DFT results

KLuGeS4 [P21] by r²SCAN+rVV10 -> electron DOS mass m_de 2.4 m₀, effective density of states in the conduction band at 300 K 9.2e+19 cm^-3, energy separation to the next conduction band 0.23 eV, hole effective mass 1.0 m₀, m_h* (DOS) 2.3 m₀, valence band effective density of states N_v at 300 K 8.6e+19 cm^-3
NaCuZn2Cl6 [C2/c] by r²SCAN+rVV10 -> ΔE_hull 38 meV atom⁻¹, E_coh 3.03 eV/atom, D_calc 3.07 g/cm3
FrCoVF6 [C2/m] by r²SCAN+U -> electron occupation of the 3d subshell per cobalt atom 7.1, centroid of the occupied Co 3d PDOS (E_VBM = 0) -2.90 eV, electron occupation of the 3d subshell per vanadium atom 2.9, centroid of the occupied V 3d PDOS (E_VBM = 0) -2.52 eV, electron occupation of the 2p subshell per fluorine atom 5.7, centroid of the occupied F 2p PDOS (E_VBM = 0) -4.99 eV
Hf2VCr3 [R-3m] by DFT (r2SCAN) -> magnetic moment per atom 0.00 μ_B/atom
Mg4Pd5Bi4 [R3m] by DFT (r2SCAN) -> lightness (L*) 68, CIE a* -1, b* coordinate in CIELAB colour space -12, CIELAB chroma 12
Rb3Ca2PbF9 [P-3m1] by hybrid DFT (HSE06) -> calculated minimum vertical gap between the valence and conduction bands 6.48 eV, calculated E_g (with SOC) 5.88 eV, calculated spin-orbit-corrected direct band-gap energy 5.96 eV
β-PbAlO(BO3) by DFT (r2SCAN) -> formation energy -2.53 eV/atom
NbW5Mo4 [P4/mmm] by DFT (r2SCAN) -> N(E_F) 0.46 per eV per atom
Cu4OF6 [P1] by r²SCAN shifted to the HSE06 gap -> 589 nm refractive index along an indicatrix axis inclined at 15° to a 1.67, index of refraction at 589 nm along a principal axis tilted 36° from b 1.80, refractive index at 40° from [001] at a wavelength of 589 nm 1.81
Sr2MgIn [Cmcm] by DFT (r2SCAN) -> μ_Sr 0.07 μB
Sc6Mo7 [R-3m] by DFT (r2SCAN) -> real part ε_1 of the complex permittivity for 633 nm light -6.3, imaginary relative permittivity (2nk) at 633 nm 24
SrPt5As2 [Immm] by DFT (r2SCAN) -> main component V_zz of the EFG tensor at Sr 4.70 ×10²¹ V/m², Sr quadrupolar asymmetry parameter η_Q 0.32, magnitude of the Sr quadrupole coupling constant 34.7 MHz, maximum strontium nuclear quadrupole resonance (NQR) frequency 5.73 MHz, main component V_zz of the EFG tensor at As 12.3 ×10²¹ V/m², As quadrupolar asymmetry parameter η_Q 0.17
C12H17NO3 [P-1] by r²SCAN+rVV10 -> effective mass of holes in a direction inclined at 16° to [110] 46 m₀
Ba3Dy4O9 [R32] by DFT (r2SCAN) -> effective mass of electrons in the (001) plane 1.0 m₀, effective electron mass in the c direction 0.55 m₀
C12H16OSi [P21] by r²SCAN+rVV10 -> average volume of hydrogen atoms by Bader partitioning 6.8 Å³, average volume of silicon atoms by Bader partitioning 4.5 Å³, average volume of carbon atoms by Bader partitioning 11.3 Å³, average volume of oxygen atoms by Bader partitioning 18.8 Å³
Sc5Pt4Al [P4/mmm] by DFT (r2SCAN) (remark: metallic, and in good metals electrons carry most of the heat) -> ratio of bulk to shear moduli (K/G) 2.88, compressional wave velocity 4.40 km s⁻¹, transverse speed of sound 2.15 km s⁻¹, average sound velocity 2.41 km s⁻¹, characteristic Debye temperature Θ 274 K, κ_L,min 0.70 W m-1 K-1